Computed values

Task: estimate the DFT-PBEsol result for tetragonal Zn3F2Br4 [No. 139].
Answer: volume 24.0 Å³/atom

Task: estimate the DFT (LDA) result for a (110)-oriented surface of C11b AlCr2 (film 8.3 angstroms in thickness).
Answer: work function 5.10 eV

Q: What does MACE-MPA-0 (machine-learned potential) give for orthorhombic ScBaGeSi [No. 38]?
A: The bulk modulus is 38 GPa.

Q: What does DFT-PBEsol give for neutral O_i in tetragonal AgO [No. 88] (silver-rich, 32 atoms/cell)?
A: The formation energy is 1.29 eV.

Task: estimate the DFT-r2SCAN result for neutral As_Sb (site 2 of 4) in triclinic ordered Ga0.125Al0.875As0.5Sb0.5 [No. 1] (32-atom cell, μi = μi(pure element)).
Answer: formation energy -0.71 eV

Q: What does DFT-PBEsol give for C_N (next to 2 Nb and 4 Ta) in orthorhombic ordered Ta0.5Nb0.5N [No. 25] (C doping level: 25%)?
A: The density of states within about 0.4 eV of the Fermi level is 0.339 states/eV per atom.

Q: What does MS2 give for KNaTe [Pnma] (remark: doubtful: it includes the strain energy of another functional's geometry)?
A: The formation energy is -1.06 eV/atom.

Task: estimate the SevenNet-l3i5+D3(BJ) (machine-learned potential) result for monoclinic SnSrO2 [No. 14].
Answer: formation energy -2.12 eV/atom

Q: What does DFT-PBE give for an ultrathin sheet of tetragonal ordered Ta2Se0.5S0.5 [No. 99] (1 layer thick)?
A: The density of states within about 0.2 eV of the Fermi level is 0.630 states/eV per atom.

Task: estimate the DFT-PBE result for a (11-20)-oriented surface of trigonal ordered Sn0.25Ge0.75 [No. 156] (4.2 Å slab, dangling bonds saturated with H).
Answer: electron affinity 2.94 eV

Q: What does TPSS give for rock-salt NaCl [Fm-3m]?
A: The shear modulus (Hill average) is 13.75 GPa, the Young's modulus (Hill average) is 33.94 GPa, the elastic constant C11 is 44.33 GPa, the elastic constant C12 is 9.73 GPa, the elastic constant C44 is 11.79 GPa and the Poisson's ratio (Hill average) is 0.234.
Measurements on it find a shear modulus of 14.76 GPa (rock salt, 300 K, Hill average from single-crystal constants, ultrasonic pulse), a Young's modulus of 42 GPa (single crystal, whisker, along its axis), a C11 of 48.7 GPa (halite, single crystal), a C12 of 12.4 GPa (rock-salt, single crystal, 298 K), a C44 of 12.6 GPa (single crystal, 298 K, adiabatic) and a Poisson's ratio of 0.248 (isotropic-solid value).

Q: What does revPBE+D3(BJ) give for a (110)-oriented surface of beta-brass (ZnCu) [No. 221] (film 6.3 angstroms in thickness) (remark: doubtful: it includes the strain energy of another functional's geometry)?
A: The surface energy is 2.16 J/m2.

Task: estimate the DFT-PBE result for a (100)-oriented surface of tetragonal LaGeSn [No. 119] (film 4.3 angstroms in thickness).
Answer: surface energy 0.62 J/m2

Q: What does DFT-PBE give for a vanadium-for-Ti substitution in Ti2CGe MAX phase [No. 194] (site fraction 1/16) (remark: doubtful)?
A: The substitution energy is 0.71 eV.

Task: estimate the DFT-HSE06 result for monoclinic PdP2 [No. 15].
Answer: theoretical smallest direct gap 1.312 eV

Task: estimate the rVV10 result for Sn4S5TeSe2 [Cm].
Answer: density of states within about 0.4 eV of the Fermi level 0.167 states/eV per atom

Task: estimate the DFT-r2SCAN result for monoclinic ordered YSc0.5AlIn0.5N3 [No. 12].
Answer: volume 11.8 Å³/atom

Task: estimate the DFT (LDA) result for the (110) surface of LiI [Fm-3m] (6.3 Å film).
Answer: theoretical smallest direct gap 3.135 eV
In the lab, bulk LiI (Fm-3m) shows a band gap of 6.0 eV.

Q: What does PET-MAD-S 1.6 (machine-learned potential) give for a (100)-oriented surface of orthorhombic TaTiSi2 [No. 71] (film 8.9 angstroms in thickness)?
A: The surface energy is 2.07 J/m2.

Q: What does DFT-r2SCAN give for NbV [Pm-3m]?
A: The volume is 15.9 Å³/atom.

Task: estimate the RPBE result for a (11-20) film of Al4P2S3 (about 8 Å thick (on the ordered crystal's own axes)).
Answer: work function 5.46 eV

Q: What does DFT-PBEsol give for Hf3InN4 [Pm-3m] (remark: doubtful)?
A: The density of states within about 0.4 eV of the Fermi level is 0.349 states/eV per atom.

Task: estimate the PBE0 result for Ga4AlSb5 [R3m].
Answer: theoretical smallest direct gap 1.482 eV
When Al0.2Ga0.8Sb (alloy, F-43m) is measured, the band gap is 0.94 eV (300 K, cast ingot, p-type 8.6e17 to 2.8e18 cm-3, optical).

Task: estimate the DFT-PBE result for a (100)-oriented surface of orthorhombic ordered Zr0.5Ti0.5Si [No. 31] (film 5.6 angstroms in thickness).
Answer: surface energy 1.81 J/m2